First-principles data

PBE run on GaB2As3 in Imm2, -0.5% biaxial strain in the (001) plane (remark: without LO-TO splitting) finished: highest-frequency Γ mode without LO–TO splitting = 629 1/cm
LDA run on AuCuSn2 in Pnnm, No. 58, +2% uniaxial strain along [001] finished: density of states within about 0.2 eV of the Fermi energy = 0.308 states/eV per atom, E(ε) − E(0) = 1.693 meV atom⁻¹, uniaxial stress (tension positive) = 1.651 GPa